| formula | case | theory | remark | (+2/+1) charge transition level above the a-Al₂O₃ VBM [eV] | (+1/0) charge transition level above the a-Al₂O₃ VBM [eV] |
|---|---|---|---|---|---|
| V_O near the a-Al₂O₃/a-SiO₂ interface | 4.7 Å deep in the a-SiO₂ layer measured from interface 1, bonded to 2 Si | DFT (r2SCAN) | one site in one model; a metastable level in HSE06; a lower state of another sort isn't counted; the same calculation in HSE06 missed its lab check | 2.62 | 0.04 |